crystal, system, method, remark, intensity-weighted average harmonic wavenumber [cm-1], anharmonic wavenumber estimated from a Morse potential [cm-1], harmonic frequency with H replaced by D [cm-1]
amorphous SiO₂ surface with 4.1 OH groups per nm², "band of the symmetric C-H stretch of CH3 bonded to N (2 modes per cell) at the reacting site after the step O-H* + O-Hf(NEtMe)3* → (O)2Hf(NEtMe)2* + HNEtMe (earlier: Hf(NEtMe)4 binds at O-H and loses NEtMe as HNEtMe), 1.5 nm² surface cell", r2SCAN+rVV10, "such values missed their lab check in r2SCAN+rVV10; one small patch, and a learned potential made the glass; the product may have lower forms", 2961, 2827, 2124